First-principles data

ZrO2 (monoclinic, P21/c), clamped to the polar phase's (101) plane at -1% biaxial strain, in its own lowest orientation / r2SCAN+rVV10 (remark: the monoclinic phase is strongly distorted) / monoclinic angle: 94.5 degrees / volume per cation site: 35.53 Å³ / mean in-plane stress (positive if tensile): 1.4 GPa